Y5Al3C4 in #127, Si_C defect (next to 1 Al), 1 in 16 by PET-MAD-S 1.6 (machine-learned potential) => substitution energy 1.82 eV
Hf6VBi2 in P31m, Cd substituting for Bi, 1 in 6 by r²SCAN => substitution energy 0.79 eV
Mn2CoIn in #216, Ni_Co defect, 1 in 8 by MACE-MPA-0 (machine-learned potential) => substitution energy -0.22 eV
Nb2V3Al in #194, Ti_Nb defect, 1 in 12 by r2SCAN+rVV10 => substitution energy 0.26 eV
Ru2CoAl3 in #164, Ag_Ru defect, 1 in 12 by r²SCAN (remark: doubtful) => substitution energy 0.86 eV
WAl12 in #204, Hg_Al defect, 1 in 24 by PBEsol => substitution energy 0.58 eV
In2GaTe2Se in #5, S_Se defect, 1 in 5 by PBEsol => substitution energy 0.04 eV
MnNiS4, P_S defect (next to 1 Mn and 2 Ni) in a sheet, 1 in 24 by HSE06 (remark: doubtful: it includes the strain energy of another functional's geometry) => substitution energy 0.96 eV
SrAuCuGe2 in #119, Sn_Ge defect, 1 in 10 by LDA (remark: doubtful: it includes the strain energy of another functional's geometry) => substitution energy 0.05 eV
ordered LaIn0.5Ga0.5 in #123, Cu_Ga defect, 1 in 8 by LDA (remark: doubtful: it includes the strain energy of another functional's geometry) => substitution energy 1.15 eV
MgB4 in #62, Y_Mg defect, 1 in 8 by PBEsol => substitution energy -0.88 eV
CuAu-type CuInS2, Hg_In defect, 1 in 8 by PBEsol => substitution energy 1.11 eV